First-principles data

According to HISS, a (100) film of YPd2Au8 (about 7 Å thick (on the ordered crystal's own axes), with Li for the outermost Au) (remark: doubtful) has a DOS near E$_F$ (about ±0.2 eV) of 0.322 states/eV per atom.

At the PBEsol level, the (110) surface of AuZnGe (space group F-43m) (4.3 Å film) (remark: doubtful) shows a DOS near E$_F$ (about ±0.2 eV) of 0.398 states/eV per atom.

At the r2SCAN level, FeNi$_6$Pt$_2$(001) surface (space group C2/m) (14.4 Å slab) shows a DOS near E$_F$ (about ±0.2 eV) of 0.893 states/eV per atom, a DOS spin polarization near E$_F$ of -68.47 % and a max. atomic spin moment m$_s$ of 3.201 Bohr magnetons.

According to HSE06, PtSrZn(100) surface (space group P4/nmm) (10.8 Å slab) has a DOS near E$_F$ (about ±0.2 eV) of 0.335 states/eV per atom.

At the r2SCAN level, the (10-10) surface of Sr3AuIn3Ge2 (space group P-62m) (6.5 Å film) shows a DOS near E$_F$ (about ±0.2 eV) of 0.935 states/eV per atom.

According to HSE06, a (0001) film of Pt3Zn2 (about 11 Å thick ({111} on the underlying cubic axes), with Rh for the outermost Pt) has a DOS near E$_F$ (about ±0.2 eV) of 0.373 states/eV per atom.

According to r2SCAN, AuBi2Sb (space group R-3m) has a DOS near E$_F$ (about ±0.2 eV) of 0.458 states/eV per atom and a mean magnitude of the group velocity on the Fermi surface of 12.21 10⁵ m/s.

According to vdW-DF2, Al$_5$AuPtSr(100) surface (space group Imm2) (6.2 Å slab) (remark: doubtful) has a DOS near E$_F$ (about ±0.2 eV) of 0.420 states/eV per atom.

According to r2SCAN, the (110) surface of Ti3PdNi2 (space group P4/mmm) (7.9 Å film) has a DOS near E$_F$ (about ±0.2 eV) of 1.107 states/eV per atom.

According to HSE12, Fe$_5$Ga(100) surface (space group Cmmm) (3.9 Å slab) has a DOS near E$_F$ (about ±0.2 eV) of 0.229 states/eV per atom, a DOS spin polarization near E$_F$ of -8.55 % and a max. atomic spin moment m$_s$ of 3.313 Bohr magnetons.

At the PBEsol level, CNbTi(11$\bar{2}$0) surface (space group R3m) (7.7 Å slab) shows a DOS near E$_F$ (about ±0.2 eV) of 0.927 states/eV per atom.

At the HSE06 level, a thin (110)-oriented layer of CuMgPd$_2$ (thickness: approx. 11 Å) shows a DOS near E$_F$ (about ±0.2 eV) of 0.186 states/eV per atom.